Computed values

Task: estimate the r²SCAN+rVV10 result for CoCp2 adsorbed on bare MgO(100) (coverage 0.71 per nm², intact).
Answer: net Bader charge on the adsorbate -0.03 e, vacuum level shift on adsorption -0.23 eV and magnitude of the adsorbate's Hirshfeld spin moment 0.97 μB

Q: What does rev-vdW-DF2 give for MoF$_5$ adsorbed on O-precovered Mo(110) with 10.7 O atoms per nm² (in-plane cell area 1.12 nm²) (remark: the layer rearranges into a higher form than its reference, and a lower one may exist; an adsorbed state may be short-lived; it may split as it lands; the layer has a lower arrangement that the search missed)?
A: The net Bader charge on the adsorbate is -0.69 e, the work function change on adsorption is 0.45 eV and the highest harmonic wavenumber of the adsorbate is 692 cm-1.

Task: estimate the rev-vdW-DF2 result for SiH$_4$ adsorbed on Si-terminated PtSi(011) (axes b < a < c) precovered with 6.3 Cl per nm² (in-plane cell area 1.58 nm²).
Answer: net Bader charge on the adsorbate 0.00 e, work function change on adsorption 0.01 eV and highest harmonic wavenumber of the adsorbate 2179 cm-1

Q: What does r²SCAN+rVV10 give for Ti(NMe2)4 adsorbed on chlorinated rutile TiO2(110), with 2.6 terminal Cl and 2.6 bridging Cl per nm² (non-dissociative adsorption, θ = 0.87 nm⁻²) (remark: the gap nearly closes, so it's sensitive to the cell and method)?
A: The net Bader charge on the adsorbate is 0.42 e, the vacuum level shift on adsorption is -1.70 eV and the magnitude of the adsorbate's Hirshfeld spin moment is 0.37 μB.

Task: estimate the rev-vdW-DF2 result for CH$_3$CHCH$_2$N(CH$_3$)CH$_3$/Ni$_2$Al$_3$(10-11) (Al-terminated).
Answer: net Bader charge on the adsorbate -0.88 e, work function change on adsorption (one adsorbate per 1.21 nm²) -0.68 eV and highest harmonic wavenumber of the adsorbate 3034 cm-1

Q: What does rev-vdW-DF2 give for cyclo[CCH2CH2CHCHCH2CH2CH] adsorbed on Ir(211) precovered with 3.7 O per nm² (1.09 nm² cell)?
A: The net Bader charge on the adsorbate is -0.01 e, the work function change on adsorption is -1.25 eV and the highest harmonic wavenumber of the adsorbate is 3025 cm-1.

Task: estimate the r²SCAN+rVV10 result for N$_2$O adsorbed on the clean Pd(111) surface (non-dissociative adsorption, θ = 0.95 nm⁻²).
Answer: net Bader charge on the adsorbate -0.05 e and work function change on adsorption -0.26 eV

Task: estimate the rev-vdW-DF2 result for RuCl2(CO)3 adsorbed on Ru(0001) with a precoverage of 7.9 CO nm⁻² (1.02 nm² of surface per periodic cell).
Answer: net Bader charge on the adsorbate -0.81 e, work function change on adsorption -0.14 eV and highest harmonic wavenumber of the adsorbate 2058 cm-1